{"formula": "*MoF6 → *MoF5 + *F over Mo(321)", "xc": "harmonic transition-state theory on rev-vdW-DF2", "remark": "this method missed its lab check on barriers; it probably has a faster way to split; no saddle, as the path falls straight to the products; a reactant or product has no intact minimum; further bonds break past the saddle", "log10(k_rev/s⁻¹) at 300 °C, per site at unit coverages": -8.5}